[DFT-HSE06] m-hafnium dioxide, complex formed by a Nb dopant on a Hf site and an O interstitial, charge 0, spin 1/2, about C1 symmetry, nucleus: Hf with 7 O at 2.05 to 2.26 Å, 3.12 Å from the atom with the most spin (remark: this charge is never the stable one; the isotropic part lacks core polarization): smallest-magnitude principal value of the ¹⁷⁷Hf hyperfine tensor = -10.1 MHz, principal component of A(¹⁷⁷Hf) with the second-largest magnitude = -10.4 MHz, ¹⁷⁷Hf A-tensor eigenvalue of largest magnitude = -11.3 MHz